Task: estimate the PBEsol result for orthorhombic TbPtC2 (space group Amm2).
Answer: near-Fermi-level density of states (DOS, window half-width ≈ 0.2 eV) 1.904 states/eV per atom, mean Fermi velocity ⟨vF⟩ 0.690 10⁵ m/s, spin polarization ratio near the Fermi energy -89.99 % and maximum site-projected spin moment 5.740 Bohr magnetons

Task: estimate the LDA result for cubic UNi4In (space group F-43m) (uniaxially strained by +1.5% along [110]).
Answer: near-Fermi-level density of states (DOS, window half-width ≈ 0.2 eV) 1.550 states/eV per atom and maximum site-projected spin moment 0.000 Bohr magnetons